Simulation summary

Within DFT-r2SCAN, LiCdSb [No. 186] is found to have a volumetric mass density of 5.435 g cm⁻³, a ⟨dNN⟩ of 2.877 Å, an a of 4.682 Å, a c of 7.760 Å and an average nearest-neighbor distance at the 7-coordinate Cd site of 3.061 Å.

Al₄La [No. 139] was studied in DFT-PBEsol (remark: doubtful), where its ab-plane unscreened plasma frequency equals 5.430 eV and its intraband plasma energy for polarisation parallel to the c axis equals 6.391 eV.

Within DFT-r2SCAN, MnNi₃Ga₂ [No. 164] ((0001)-plane biaxial strain: +0.75%) is found to have a volume of 12 Å³ per atom.

Within HSE12s, Ti4GaSn [C2/m] is found to have a calculated E_gap of 0.0 eV.

Within WC, Pd₃MgCu₂ [No. 164] is found to have a DOS within ~0.2 eV of EF of 0.409 states/eV per atom.

InAl₂As₂Bi [No. 156] was studied in SevenNet-0 (machine-learned potential), where its volume equals 29 Å³ per atom.

In the lab, CsI (CsCl type, Pm-3m) shows a shear modulus of 7.28 GPa (295 K, Hill average of measured single-crystal constants, ultrasonic pulse), a Poisson's ratio of 0.256 (300 K, Hill average of measured single-crystal constants, ultrasonic pulse), a longitudinal speed of sound of 2.225 km/s (286 K, Hill average of single-crystal elastic constants, ultrasonic pulse) and a transverse speed of sound of 1.276 km/s (286 K, Hill average of single-crystal elastic constants, ultrasonic pulse). In the lab, CsI (cubic, Pm-3m) shows a Young's modulus of 18 GPa (polycrystal, 293 K). cesium iodide [No. 225] was studied in PET-OMAD-S (machine-learned potential), where its GH equals 3.77 GPa, its VRH Young's modulus equals 9.94 GPa, its relative energy E_rel vs. the CsCl-type polymorph equals 1.32 meV atom⁻¹, its Voigt-Reuss-Hill Poisson ratio ν_VRH equals 0.320, its polycrystalline P-wave velocity equals 1.914 km/s and its polycrystalline transverse sound velocity equals 0.985 km/s.

Ca₂GeTe₂F₂ [No. 115] was studied in SCAN+rVV10, where its directionally averaged hole effective mass (harmonic mean) equals 0.567 m0.

L12 NbRh₃ was studied in DFT-PBEsol, where its DOS within ~0.4 eV of EF equals 0.609 states/eV per atom.

Within MACE-MPA-0 (machine-learned potential), Sn₃Ge₃S₂Se₂Te₂ [No. 8] (remark: doubtful: the cell and its end members may not have kept one structure) is found to have an enthalpy of mixing ΔH_mix from the Cm end members Ge₃SSeTe and Sn₃SSeTe of 9.998 meV atom⁻¹.

SrNiIn₃ [No. 42] was studied in AM05 (remark: doubtful), where its DOS within ~0.4 eV of EF equals 0.548 states/eV per atom.

Y2TeH4 [R-3m] was studied in HSEsol, where its B0 equals 83 GPa.

RaN2 [C2/c] was studied in HSEsol, where its lowest zone-centre optic mode frequency (negative when imaginary) equals 66.39 cm^-1.

Within DFT-PBEsol, Ba₂GaAl₇ [No. 115] (remark: without LO-TO splitting) is found to have a highest Γ-point phonon frequency of 347 cm^-1.

Mg2Ni3As [R-3m] was studied in DFT-PBEsol (remark: without LO-TO splitting), where its highest Γ-point phonon frequency equals 356 cm^-1.

Within AM05, Ni₅AuSn₂ [No. 38] (remark: doubtful: it includes the strain energy of another functional's geometry) is found to have an enthalpy of formation of -0.2 eV per atom.

Within GAM, ZnAl₄As₄S [No. 160] is found to have a volume of 23 Å³ per atom.

Within DFT-r2SCAN, BeZn3Se2Te2 [Pmm2] is found to have an a of 4.078 Å, a cell parameter along the b axis of 4.090 Å, a c of 11.55 Å, a volumetric mass density of 5.327 g cm⁻³, a ⟨dNN⟩ of 2.470 Å and a minimum distance from Te to its nearest neighbors of 2.461 Å.

Within DFT-HSE06, B20 NiSi [P213] (+2.4% uniaxial strain along [001]) is found to have a lowest zone-centre optic mode frequency (negative when imaginary) of 72.55 cm^-1.

Within DFT-r2SCAN, BaPdGe₃ [No. 107] ([110] axis strained uniaxially by -2%) is found to have a lowest zone-centre optic mode frequency (negative when imaginary) of 98.02 cm^-1.

Within DFT (LDA), Be2Mg2STe3 [P-4m2] (remark: doubtful) is found to have a directionally averaged hole effective mass (harmonic mean) of 0.377 m0.

Within PET-OMAD-S (machine-learned potential), CdInPS [No. 160] is found to have an enthalpy of formation of -0.4 eV per atom.

HfMoNiSi2 [I-4m2] was studied in rVV10, where its enthalpy of formation equals -0.3 eV per atom.

Te₂As₂S [No. 166] was studied in ωB97X, where its calculated E_gap equals 5.2 eV.